Calculated properties

DFT (r2SCAN) gives AsGeLi₅Zn in No. 187 (no spin) a modulus of rigidity of 38 GPa and a modulus of elasticity of 88 GPa.
PBEsol against the same mixture gives BaHgSn in P63/mmc (compare: mixture) an E(compound) − E(competing-phase mixture) in PBEsol of -15 meV/atom.
DFT (r2SCAN) gives AuS₂Ti in No. 166 a crystallographic density D_x of 6.80 g/cm3, a cohesion energy of 4.57 eV/atom and an electronic DOS g(E_F) of 0.405 per eV per atom.
r²SCAN+rVV10 predicts that RbZn4As3 in P63/mmc has a bulk modulus B_0 of 51 GPa.
r²SCAN+rVV10 gives GdMg2 in Fd-3m a modulus of rigidity of 23 GPa and a modulus of elasticity of 59 GPa.
hybrid DFT (HSE06) predicts that ordered GeTe₀.₇₅Se₀.₂₅ in No. 160 has a calculated band gap E_g of 0.48 eV.
r²SCAN+U gives Ac₂MnO₆Pd in No. 225 a volume per atom of 12.9 Å³ per atom.
DFT (r2SCAN) predicts that HgLi₂Th in No. 225 has a crystallographic density D_x of 9.11 g/cm3, a cohesion energy of 2.43 eV/atom and an electronic DOS g(E_F) of 0.243 per eV per atom.
r²SCAN+rVV10 gives ordered Hg₀.₅Cd₀.₅Te in No. 160 a ΔE_f of -0.34 eV/atom.
the learned potential PET-MAD, at its own relaxed structure and not DFT's predicts that CsAl2F7 in P4/mmm has an equilibrium volume predicted by a machine-learned interatomic potential of 13.90 Å³ per atom, a formation energy (MLIP relaxation, no DFT) of -3.686 eV/atom and a MLIP hull distance at the MLIP-optimized geometry of 60 meV/atom.
DFT (r2SCAN) predicts that Cl₄Cr₂NiS₂ in No. 2 (remark: the magnetic order is undecided) has a maximum atomic magnetic moment μ_max of 2.73 μB, a saturation magnetisation μ_0M_s of 0.25 T and a lowest energy among non-FM spin configurations, referenced to FM of -42 meV per magnetic atom.
DFT-PBE gives CoFe₃Pt in No. 62 a total magnetic moment per atom of 2.09 μ_B/atom.
DFT (r2SCAN) predicts that CdHf₂O₆Sr in No. 31 has a total magnetic moment per atom of 0.00 μ_B/atom.
DFT (r2SCAN) gives ZnCl2 in Pa-3 a total magnetic moment per atom of 0.00 μ_B/atom.
DFT (r2SCAN) gives Au₂Ba₂BiSb in No. 187 a crystallographic density D_x of 8.59 g/cm3, an energy above the lowest-energy combination of other phases of 5 meV/atom, a cohesion energy of 3.63 eV/atom and an electronic DOS g(E_F) of 0.039 per eV per atom.
DFT (r2SCAN) gives MgScTl in No. 194 a maximum atomic magnetic moment μ_max of 0.10 μB and a magnitude of the spin polarization at the Fermi level of 28 %.
DFT (r2SCAN) gives ordered ZrSn₀.₅Si₁.₅O₆ in No. 141 a ΔE_f of -3.05 eV/atom.
DFT (r2SCAN) predicts that KRbS in No. 62 has a crystallographic density D_x of 2.67 g/cm3, an energy above the lowest-energy combination of other phases of -8 meV/atom and a cohesion energy of 2.76 eV/atom.
DFT (r2SCAN) gives Au₂Cu₃O₆ in No. 5 a crystallographic density D_x of 8.22 g/cm3, an energy above the lowest-energy combination of other phases of 34 meV/atom and a cohesion energy of 3.70 eV/atom.
r²SCAN+U predicts that Fe₁₁O₁₆ in No. 5 has a maximum atomic magnetic moment μ_max of 3.99 μB.
r²SCAN with spin-orbit coupling gives tungsten diselenide (WSe₂) in No. 187 a VBM spin splitting (r2SCAN) of 492 meV, a CB-edge spin splitting Δ_c from r2SCAN of 198 meV and a valley splitting at the valence band maximum (r2SCAN) of 492 meV.
an optimally tuned hybrid with spin-orbit coupling gives ordered Ga₀.₅Al₀.₅N in No. 33 a calculated band gap E_g of 5.01 eV.
DFT (r2SCAN) predicts that NaNdO₂ in No. 141 has a crystallographic density D_x of 5.37 g/cm3 and an energy above the lowest-energy combination of other phases of -97 meV/atom.
the learned potential PET-OMATPES, at its own relaxed structure and not DFT's predicts that CrF₂HK in No. 127 has a MLIP-relaxed volume of 13.36 Å³ per atom, a formation energy from a machine learning potential at its own optimized geometries of -2.039 eV/atom and a machine-learned force field energy above the hull of competing phases at MLFF-optimised geometries of 108 meV/atom.
DFT-PBE gives F₆PdSn in No. 148 a crystallographic density D_x of 4.53 g/cm3, an energy above the lowest-energy combination of other phases of -46 meV/atom and a cohesion energy of 3.67 eV/atom.
hybrid DFT (HSE06) predicts that BaPb2Cl6 in P-3m1 has a calculated band gap E_g of 4.93 eV.
hybrid DFT (HSE06) predicts that CuI₅TeW₃ in No. 2 has a calculated band gap E_g of 2.20 eV.
r²SCAN+rVV10 gives BaO₆PdSe₂ in No. 15 a volume per atom of 16.8 Å³ per atom.
DFT (r2SCAN) predicts that GaHfPt₂ in No. 63 has a volume per atom of 16.6 Å³ per atom.
DFT-PBE predicts that Mg₂PuSi₂ in No. 139 has a volume per atom of 20.3 Å³ per atom.
rev-vdW-DF2 predicts that O₃SSi₂ in No. 5 has a volume per atom of 16.3 Å³ per atom.
r²SCAN+rVV10 with independent particles and G0W0's gap gives magnesium indium selenide (MgIn₂Se₄) in No. 227 (gap: G0W0, wavelength: 480, thickness: 500) a difference in optical absorption threshold between polarizations of 0.00 eV, an absorption coefficient at 480 nm of 2.81 per μm, a photovoltaic efficiency limit for an absorber thickness of 500 nm of 11.8 % and a high-frequency dielectric constant ε_∞ in the independent-particle approximation of 6.66.